DFT results

| formula | symmetry | system | functional | remark | result |
|---|---|---|---|---|---|
| MgSn4Se5 | R-3m, rhombohedral | -1% isotropic strain within the (0001) plane | r2SCAN | - | mean density of states in a window of roughly ±0.2 eV centred on E_F 0.035 states/eV per atom; ΔE vs. the undeformed cell 1.384 meV/atom; average in-plane stress (tensile positive) -0.845 GPa |
| LaNiO2 | P4/mmm | -1.6% biaxial strain in the (001) plane | LDA+U | - | mean density of states in a window of roughly ±0.2 eV centred on E_F 0.123 states/eV per atom; spin polarization near E_F 37.40 %; largest local spin magnetic moment μ_spin 0.845 μ_B |
| niobium monoxide | Pm-3m, cubic | uniaxially strained by +1% along [111] | HSE12s | - | mean density of states in a window of roughly ±0.2 eV centred on E_F 0.215 states/eV per atom; ΔE vs. the undeformed cell 1.388 meV/atom; uniaxial tensile stress (negative in compression) 3.671 GPa |
| AgAs | P-3m1, trigonal | - | SCAN | - | mean density of states in a window of roughly ±0.2 eV centred on E_F 0.381 states/eV per atom; mean magnitude of the group velocity on the Fermi surface 7.404 10⁵ m/s |
| MgLu2Al7 | P-4m2, tetragonal | - | r²SCAN+D3(BJ)-ATM | doubtful | mean density of states in a window of roughly ±0.2 eV centred on E_F 0.337 states/eV per atom |
| YZrZn2 | P4/mmm | - | PBEsol+SOC | - | mean density of states in a window of roughly ±0.2 eV centred on E_F 0.862 states/eV per atom; mean magnitude of the group velocity on the Fermi surface 2.359 10⁵ m/s |
| WV2TaC4 | R3m, rhombohedral | - | optB88-vdW | - | mean density of states in a window of roughly ±0.2 eV centred on E_F 0.431 states/eV per atom |
| Sr2SnPbSi | Pm, monoclinic | +1.2% isotropic strain within the (010) plane | r²SCAN+SOC | - | mean density of states in a window of roughly ±0.2 eV centred on E_F 0.371 states/eV per atom; ΔE vs. the undeformed cell 2.397 meV/atom; average in-plane stress (tensile positive) 1.001 GPa |
| Pd2ZnAl | P4/mmm | on the lattice of Pd2AuAl | PBEsol | - | mean density of states in a window of roughly ±0.2 eV centred on E_F 0.405 states/eV per atom; mean magnitude of the group velocity on the Fermi surface 6.949 10⁵ m/s; Drude plasma energy ħω_p averaged over directions 6.841 eV; bare in-plane plasma frequency ω_p,ab 5.835 eV; c-axis Drude plasma frequency 8.504 eV; ρ_0λ averaged over transport directions 9.820 10⁻¹⁶ Ω m² |
| YWO4 | Cmmm, orthorhombic | - | HSE06 | - | mean density of states in a window of roughly ±0.2 eV centred on E_F 0.345 states/eV per atom; G_H 80.69 GPa; modulus of elasticity (Hill average) 213.2 GPa; VRH Poisson's ratio 0.321; longitudinal wave velocity of the polycrystalline aggregate 6.511 km s⁻¹; polycrystalline shear wave velocity 3.341 km s⁻¹ |
| NbWAl | Imma, orthorhombic | - | PBEsol | - | mean density of states in a window of roughly ±0.2 eV centred on E_F 0.645 states/eV per atom; G_H 87.99 GPa; modulus of elasticity (Hill average) 230.7 GPa; VRH Poisson's ratio 0.311; longitudinal wave velocity of the polycrystalline aggregate 5.573 km s⁻¹; polycrystalline shear wave velocity 2.919 km s⁻¹ |
| VOs | Pm-3m, cubic | - | PBEsol+SOC | - | mean density of states in a window of roughly ±0.2 eV centred on E_F 1.344 states/eV per atom |